First-principles data

| crystal | symmetry | method | result |
|---|---|---|---|
| potassium disulfide (K2S2) | P-62m | r²SCAN | powder SHG coefficient 0.07 pm/V; maximum SHG coefficient d for parallel pump and harmonic polarizations 0.11 pm/V; Miller's ratio 0.009 pm/V |
| La2GeMoO8 | I-4 | r²SCAN | powder SHG coefficient 3.16 pm/V; maximum SHG coefficient d for parallel pump and harmonic polarizations 4.31 pm/V; Miller's ratio 0.089 pm/V |
| ordered Mg0.5Cd0.5Te | P3m1 | r²SCAN | powder SHG coefficient 20.7 pm/V; maximum SHG coefficient d for parallel pump and harmonic polarizations 48.0 pm/V; Miller's ratio 0.068 pm/V |
| InPSe3S | P1 | r²SCAN | powder SHG coefficient 48.6 pm/V; maximum SHG coefficient d for parallel pump and harmonic polarizations 84.0 pm/V; Miller's ratio 0.324 pm/V |
| Ag2CdSiS4 | I-42m | r²SCAN | powder SHG coefficient 5.88 pm/V; maximum SHG coefficient d for parallel pump and harmonic polarizations 8.03 pm/V; Miller's ratio 0.051 pm/V |
| niobium mononitride (NbN) | I41md | r²SCAN | powder SHG coefficient 195 pm/V; maximum SHG coefficient d for parallel pump and harmonic polarizations 231 pm/V; Miller's ratio 0.020 pm/V |
| half-Heusler NiZrGe | - | r²SCAN | powder SHG coefficient 146 pm/V; maximum SHG coefficient d for parallel pump and harmonic polarizations 200 pm/V; real part of the refractive index 4.292; Miller's ratio 0.028 pm/V |
| BaS3 | P-421m | r²SCAN | powder SHG coefficient 2.09 pm/V; maximum SHG coefficient d for parallel pump and harmonic polarizations 2.85 pm/V; Miller's ratio 0.021 pm/V |